Computed values

cobalt nickel arsenide (CoNiAs₂) in P3̄m1, (112̄0) slab, 5.4 Å film | DFT-PBEsol | DOS near E_F (about ±0.2 eV): 0.805 states/eV per atom
niobium chromium nitride (NbCrN) in P4/nmm, (100) slab, 7.5 Å film | vdW-DF-cx (remark: doubtful: the cells may be in different spin or electronic states, so their differences needn't come from the stated change) | DOS near E_F (about ±0.2 eV): 0.602 states/eV per atom
intermetallic Nb₂WMo₂ in C2/m, (110) slab, 8.5 Å film | DFT-r2SCAN | DOS near E_F (about ±0.2 eV): 0.763 states/eV per atom
PdNiSi2 in P21 | DFT-PBEsol | DOS near E_F (about ±0.2 eV): 0.295 states/eV per atom
hafnium niobium nitride (HfNbN₂) in Pmmn, (001) slab, 15.8 Å film | optB88-vdW | DOS near E_F (about ±0.2 eV): 0.346 states/eV per atom
intermetallic CoAl, slab cut parallel to the (110) plane, about 8 Å thick, with B for the outermost Al | DFT-PBE | DOS near E_F (about ±0.2 eV): 0.679 states/eV per atom | spin polarization around the Fermi energy: -10.39 % | largest atomic spin magnetic moment: 1.111 μB
Mo in Im3̄m, (110) slab, 15.4 Å film | DFT-PBE | DOS near E_F (about ±0.2 eV): 0.766 states/eV per atom
Si₅C, slab cut parallel to the (112̄0) plane, about 7 Å thick ({110} on the underlying cubic axes), with Sn for the outermost Si | revPBE | DOS near E_F (about ±0.2 eV): 0.217 states/eV per atom
PtNiGeSi in Pmc2₁, (010) slab, 6.0 Å film | DFT-PBE | DOS near E_F (about ±0.2 eV): 0.626 states/eV per atom
VTaSe4 in Cmmm, (010) surface, 8.9 Å film | DFT-PBEsol | DOS near E_F (about ±0.2 eV): 0.718 states/eV per atom | spin polarization around the Fermi energy: 78.64 % | largest atomic spin magnetic moment: 1.593 μB
nickel silicide (NiSi), slab cut parallel to the (100) plane, about 8 Å thick | DFT (LDA) | DOS near E_F (about ±0.2 eV): 0.556 states/eV per atom
intermetallic NiTi₂ in Fm3̄m | DFT-PBE | DOS near E_F (about ±0.2 eV): 1.739 states/eV per atom
intermetallic Li₂AgSn in F4̄3m | r²SCAN+rVV10 | DOS near E_F (about ±0.2 eV): 0.265 states/eV per atom | average electron speed at the Fermi level: 10.20 10⁵ m/s
Ti₂CN in R3̄m | WC | DOS near E_F (about ±0.2 eV): 0.334 states/eV per atom | average electron speed at the Fermi level: 5.981 10⁵ m/s
intermetallic Co₂AgCu₄ in C2/m, (100) slab, 10.5 Å film | DFT-r2SCAN | DOS near E_F (about ±0.2 eV): 0.627 states/eV per atom | spin polarization around the Fermi energy: -52.81 % | largest atomic spin magnetic moment: 2.004 μB
intermetallic CoPt, slab cut parallel to the (001) plane, about 9 Å thick ({311} on the underlying cubic axes), with Ni for the outermost Pt | DFT-PBEsol | DOS near E_F (about ±0.2 eV): 1.350 states/eV per atom | spin polarization around the Fermi energy: -73.15 % | largest atomic spin magnetic moment: 1.846 μB